| Formula | Symmetry | System | Functional | Remark | Result |
|---|---|---|---|---|---|
| Ti4MoIr3 | I4/mmm | (100) surface, 6.6 Å film | hybrid DFT (HSE06) | - | vacuum work function 4.6 eV |
| Mn2RuC6N6 | P-31m | - | DFT (r2SCAN) | - | unit cell dimension a 6.022 angstrom; c-axis lattice parameter 6.743 angstrom |
| CoPSe | P2<sub>1</sub>/c | - | r2SCAN+rVV10 | doubtful: the gap is so narrow that the bands may be inverted | hole eff. mass (directional harmonic avg.) 0.351 mₑ |
| V5Mo3 | P4/mmm | W substituting for Mo (site 2 of 2), 1 in 12 | DFT (PBEsol) | - | energy of substitution 0.1 eV |
| monoclinic Pb<sub>2</sub>CoTeO<sub>6</sub> | C2/m | Ga on the Co site (Ga<sub>Co</sub>), substituted fraction x = 1/4 | DFT (LDA) | doubtful: the moment doesn't fit the electron count, so bands are partly filled on this k-mesh | cell spin magnetic moment 8.312 μ_B; maximum local spin moment 2.373 μ_B |
| PtTe | P6<sub>3</sub>/mmc | Li on the Pt site (Li<sub>Pt</sub>), substituted fraction x = 1/16 | MACE-MPA-0 (machine-learned potential) | - | energy of substitution -1.1 eV |
| VGa2O4 | Imma | - | DFT (r2SCAN) | - | unit cell dimension a 5.732 angstrom; lattice constant b 6.034 angstrom; c-axis lattice parameter 8.427 angstrom |
| Al<sub>11</sub>InP<sub>2</sub>Sb<sub>10</sub> | Amm2 | - | DFT (r2SCAN) | - | mean Al–neighbor distance (4 nearest neighbors) 2.634 angstrom |
| ZrSSe | Pmn2<sub>1</sub> | two-dimensional crystal, 1L | rVV10 | - | cleaving energy 0.4 J/m² |
| CaMg<sub>2</sub>Au<sub>3</sub> | P4/mmm | - | DFT (r2SCAN) | - | incompressibility 77 GPa |
| Ti2PdSi2 | P4/mbm | - | DFT (r2SCAN) | - | unit cell dimension a 6.237 angstrom; c-axis lattice parameter 3.781 angstrom |
| filled skutterudite Fe4NdP12 | - | neutral C interstitial, supercell of 34 atoms | DFT (PBEsol) | - | maximum host-atom displacement Δr<sub>max</sub> 0.170 angstrom |
| RhGaSb | F-43m | (110) surface, 10.8 Å thin film | r2SCAN+rVV10 | doubtful: it includes the strain energy of another functional's geometry | E<sub>surf</sub> 1.1 J/m² |
| CaAu<sub>2</sub>Si<sub>2</sub> | I4/mmm | (100) surface, 8.6 Å thin film | DFT (r2SCAN) | - | mean nearest-neighbour (NN) spacing 2.565 angstrom; slab thickness between the outermost nuclei 6.709 angstrom; shortest interatomic distance 2.333 angstrom |
| Nd2CN2O2 | P-3m1 | (10-11) surface, 6.2 Å film | DFT (PBEsol) | - | ionization energy 2.5 eV |
| InRhF<sub>6</sub> | C2/m | two-dimensional crystal, 1L | SCAN | doubtful: it includes the strain energy of another functional's geometry | enthalpy of formation -2.2 eV per atom |
| Hf<sub>2</sub>IrSi<sub>2</sub> | P4/mbm | (100) surface, 6.2 Å thin film | DFT (LDA) | - | N(E) within ~0.2 eV of E<sub>F</sub> 0.638 states/eV per atom |
| Al5B2N7 | R3m | Si substituting for B (site 2 of 2), 25% Si | DFT (LDA) | - | calculated largest gap near E<sub>F</sub> 1.045 eV; calculated energy gap between occupied and unoccupied states 0.000 eV |
| CaFe2SiP | I4mm | (100) surface, 3.9 Å film | DFT (r2SCAN) | - | net magnetic moment μ 0.9 μ_B/atom |
| BaSrMnO<sub>4</sub> | I4mm | Y on the Sr site (Y<sub>Sr</sub>), substituted fraction x = 1/4 | r2SCAN+rVV10 | doubtful: it includes the strain energy of another functional's geometry | energy of substitution -1.8 eV |
| CrPt<sub>2</sub>Al<sub>4</sub> | C2/m | - | DFT (r2SCAN) | - | N(E) within ~0.4 eV of E<sub>F</sub> 0.177 states/eV per atom; maximum local spin moment 3.314 μ_B |
| BaMnPtO<sub>6</sub> | P312 | - | HISS | - | maximum local spin moment 2.736 μ_B |
| CsRb<sub>3</sub>Br<sub>4</sub>F<sub>4</sub> | Amm2 | - | optB86b-vdW | doubtful: it includes the strain energy of another functional's geometry | formation energy referenced to the I4/mmm phases of RbBrF and CsBrF 6.287 meV per atom |
| SrIr<sub>2</sub>GaSn | Cmme | - | HSE12 | - | N(E) within ~0.4 eV of E<sub>F</sub> 0.306 states/eV per atom |
| stannite Cu<sub>2</sub>CdSnTe<sub>4</sub> | - | Fe on the Cu site (Fe<sub>Cu</sub>), dopant: Fe, 12.5% | hybrid DFT (HSE06) | - | calculated energy gap between occupied and unoccupied states 0.501 eV; cell spin magnetic moment 3 μ_B; maximum local spin moment 3.011 μ_B |
| InAl<sub>3</sub>P<sub>2</sub>Sb<sub>2</sub> | Cmm2 | neutral antisite Sb on the In sublattice (Sb<sub>In</sub>), simulation box of 32 atoms | hybrid DFT (HSE06) | - | mean radial displacement of the defect's first coordination shell (positive outward) 0.096 angstrom; maximum host-atom displacement Δr<sub>max</sub> 0.298 angstrom |
| BaCuBi | P-6m2 | neutral Bi vacancy defect (v<sub>Bi</sub>), pure-element reservoirs, 24-atom supercell | LAK | doubtful: it includes the strain energy of another functional's geometry | ΔE<sub>f</sub> 2.9 eV |
| Ca<sub>2</sub>Ir<sub>3</sub>AuGe<sub>4</sub> | P-4m2 | neutral Ca vacancy defect (v<sub>Ca</sub>), simulation box of 40 atoms | DFT (r2SCAN) | - | N(E) within ~0.4 eV of E<sub>F</sub> 0.533 states/eV per atom |
| CsK<sub>3</sub>Mg<sub>2</sub>Pb<sub>2</sub> | Pm | Na on the Mg site (Na<sub>Mg</sub>), substituted fraction x = 1/8 | hybrid DFT (HSE06) | doubtful: it includes the strain energy of another functional's geometry | energy of substitution 0.5 eV |
| Nb5GaSn2 | C2/c | neutral Sn vacancy, 32-atom cell, from the pure elements | hybrid DFT (HSE06) | doubtful: it includes the strain energy of another functional's geometry | ΔE<sub>f</sub> 3.4 eV |
| MgPt<sub>5</sub>P | P4/mmm | Pb on the Mg site (Pb<sub>Mg</sub>), substituted fraction x = 1/4 | SevenNet-0 (machine-learned potential) | - | energy of substitution 2.1 eV |
| ZrPtNi<sub>3</sub>Pd | R3m | - | SevenNet-l3i5 (machine-learned potential) | - | average volume per atom 14 Å^3/atom |